Computed values

DFT-r2SCAN run on ScSbO4 (No. 65) finished: fully quasi-harmonic mean linear thermal expansivity at T = 300 K computed with r2SCAN = 4.2 10⁻⁶/K, percentage of the positive CTE contribution offset by negative-Grüneisen modes at 300 K (r2SCAN) = 11 %
DFT-r2SCAN run on MgAl2S4 (No. 74) finished: fully quasi-harmonic mean linear thermal expansivity at T = 300 K computed with r2SCAN = 6.5 10⁻⁶/K, percentage of the positive CTE contribution offset by negative-Grüneisen modes at 300 K (r2SCAN) = 12 %
DFT-r2SCAN run on DyMg2Zn (No. 216) finished: fully quasi-harmonic mean linear thermal expansivity at T = 300 K computed with r2SCAN = 18.4 10⁻⁶/K, percentage of the positive CTE contribution offset by negative-Grüneisen modes at 300 K (r2SCAN) = 0.00 %, Young's modulus times the square of the r2SCAN mean linear thermal expansion coefficient at 300 K = 24.1 J/(m³ K²)
DFT-r2SCAN run on HfTaCo4 (No. 216) finished: fully quasi-harmonic mean linear thermal expansivity at T = 300 K computed with r2SCAN = 8.6 10⁻⁶/K, percentage of the positive CTE contribution offset by negative-Grüneisen modes at 300 K (r2SCAN) = 0.00 %, thermal mismatch stress per kelvin on silicon (r2SCAN thermal expansion) = 1.88 MPa/K